Computed values

Compound & Symmetry & Method & Density of states within about 0.2 eV of the Fermi level [states/eV per atom] & Spin polarisation near the Fermi level [%] & Largest spin moment on one atom [μB] \\
\hline
CoCrF$_4$ & Cmmm, #65 & DFT-PBE & 0.639 & 100 & 3.358 \\
VPtTe$_4$ & C2/m, #12 & PBE+D3(BJ) & 0.543 & 43.16 & 1.448 \\